{"compound": "orthorhombic perovskite SrNbO3", "system": "(100) slab, 5.7 Å thick layer", "method": "PBEsol", "surface energy [J/m2]": 1.27}